DFT-PBEsol predicts that the band of the symmetric C-H stretch of CH2 bonded to two C (one mode per cell) at the reacting site before the step O-H* + O-Ru(EtCp)* → (O)2Ru* + EtCpH (earlier: Ru(EtCp)(dmpd) binds at O-H and loses dmpd as Hdmpd; dmpd = 2,4-dimethylpentadienyl) on a-SiO2 surface at a coverage of 4.1 OH/nm² (1.5 nm² cell) (remark: one small patch, and a learned potential made the glass) has an average interatomic distance in the bonds that stretch of 1.109 Å.